DFT results

PBE0-D3(BJ) predicts that the gas-phase reaction Pt(acac)2 → Pt(acac) + acac (acac: acetylacetonato) has an initial-state Pt-O bond length for the ligand that is lost of 1.976 Å, an overall Wiberg-Mayer bond order between the leaving ligand and the rest of the complex of 0.88, an atoms-in-molecules (AIM) charge on the leaving ligand in the reactant of -0.51 e and a ΔE_elec for dissociation into unrelaxed fragments of 549 kJ mol⁻¹.